Compound; Symmetry; Method; Result
Sr2MnN3; No. 2; r²SCAN; "root-mean-square displacement of nitrogen atoms along a at 298 K 0.102 Å; root mean square displacement (RMSD) of N along the crystallographic b axis at 298 K 0.092 Å; root mean square atomic displacement (N, ∥ c, 298 K) 0.085 Å"
AcHICl; R3m; r2SCAN+rVV10; "root mean square atomic displacement (Cl, ∥ c, 298 K) 0.131 Å; √⟨u_⊥c²⟩ of Cl at 298 K 0.130 Å"
Th2Pd2In; No. 127; r²SCAN; "root mean square atomic displacement (Th, ∥ c, 298 K) 0.080 Å; √⟨u_⊥c²⟩ of Th at 298 K 0.089 Å; root mean square atomic displacement (Pd, ∥ c, 298 K) 0.103 Å; √⟨u_⊥c²⟩ of Pd at 298 K 0.099 Å; root mean square atomic displacement (In, ∥ c, 298 K) 0.122 Å; √⟨u_⊥c²⟩ of In at 298 K 0.093 Å"
Na3ErCl6; No. 14; r2SCAN+rVV10; "root-mean-square displacement of sodium atoms along a at 298 K 0.180 Å; root mean square displacement (RMSD) of Na along the crystallographic b axis at 298 K 0.153 Å; root mean square atomic displacement (Na, ∥ c, 298 K) 0.214 Å; root-mean-square displacement of erbium atoms along a at 298 K 0.127 Å; root mean square displacement (RMSD) of Er along the crystallographic b axis at 298 K 0.116 Å; root mean square atomic displacement (Er, ∥ c, 298 K) 0.126 Å"
alpha-CdSO4; Pmn21; r²SCAN; "root-mean-square displacement of oxygen atoms along a at 298 K 0.121 Å; root mean square displacement (RMSD) of O along the crystallographic b axis at 298 K 0.121 Å; root mean square atomic displacement (O, ∥ c, 298 K) 0.121 Å"
MgSnSe2; No. 166; r²SCAN; "root mean square atomic displacement (Mg, ∥ c, 298 K) 0.119 Å; √⟨u_⊥c²⟩ of Mg at 298 K 0.120 Å; root mean square atomic displacement (Sn, ∥ c, 298 K) 0.145 Å; √⟨u_⊥c²⟩ of Sn at 298 K 0.122 Å; root mean square atomic displacement (Se, ∥ c, 298 K) 0.114 Å; √⟨u_⊥c²⟩ of Se at 298 K 0.110 Å"
KGdGeS4; P21; r2SCAN+rVV10; "root-mean-square displacement of potassium atoms along a at 298 K 0.175 Å; root mean square displacement (RMSD) of K along the crystallographic b axis at 298 K 0.182 Å; root mean square atomic displacement (K, ∥ c, 298 K) 0.126 Å; root-mean-square displacement of gadolinium atoms along a at 298 K 0.094 Å; root mean square displacement (RMSD) of Gd along the crystallographic b axis at 298 K 0.105 Å; root mean square atomic displacement (Gd, ∥ c, 298 K) 0.109 Å"
K2CdSb(SH)S3; No. 2; r2SCAN+rVV10; "root-mean-square displacement of antimony atoms along a at 298 K 0.131 Å; root mean square displacement (RMSD) of Sb along the crystallographic b axis at 298 K 0.117 Å; root mean square atomic displacement (Sb, ∥ c, 298 K) 0.129 Å; root-mean-square displacement of hydrogen atoms along a at 298 K 0.208 Å; root mean square displacement (RMSD) of H along the crystallographic b axis at 298 K 0.322 Å; root mean square atomic displacement (H, ∥ c, 298 K) 0.236 Å"
MoCoB; No. 62; r²SCAN; "root-mean-square displacement of molybdenum atoms along a at 298 K 0.046 Å; root mean square displacement (RMSD) of Mo along the crystallographic b axis at 298 K 0.051 Å; root mean square atomic displacement (Mo, ∥ c, 298 K) 0.046 Å; root-mean-square displacement of cobalt atoms along a at 298 K 0.050 Å; root mean square displacement (RMSD) of Co along the crystallographic b axis at 298 K 0.052 Å; root mean square atomic displacement (Co, ∥ c, 298 K) 0.052 Å"
La3Ni; No. 62; r²SCAN; "root-mean-square displacement of lanthanum atoms along a at 298 K 0.139 Å; root mean square displacement (RMSD) of La along the crystallographic b axis at 298 K 0.148 Å; root mean square atomic displacement (La, ∥ c, 298 K) 0.147 Å; root-mean-square displacement of nickel atoms along a at 298 K 0.127 Å; root mean square displacement (RMSD) of Ni along the crystallographic b axis at 298 K 0.189 Å; root mean square atomic displacement (Ni, ∥ c, 298 K) 0.173 Å"
MgTe6O13; No. 148; r²SCAN; "root mean square atomic displacement (Mg, ∥ c, 298 K) 0.085 Å; √⟨u_⊥c²⟩ of Mg at 298 K 0.089 Å; root mean square atomic displacement (Te, ∥ c, 298 K) 0.080 Å; √⟨u_⊥c²⟩ of Te at 298 K 0.091 Å; root mean square atomic displacement (O, ∥ c, 298 K) 0.103 Å; √⟨u_⊥c²⟩ of O at 298 K 0.106 Å"
Y2CoGeO6; No. 14; r2SCAN+U; "root-mean-square displacement of yttrium atoms along a at 298 K 0.067 Å; root mean square displacement (RMSD) of Y along the crystallographic b axis at 298 K 0.061 Å; root mean square atomic displacement (Y, ∥ c, 298 K) 0.069 Å; root-mean-square displacement of cobalt atoms along a at 298 K 0.065 Å; root mean square displacement (RMSD) of Co along the crystallographic b axis at 298 K 0.067 Å; root mean square atomic displacement (Co, ∥ c, 298 K) 0.063 Å"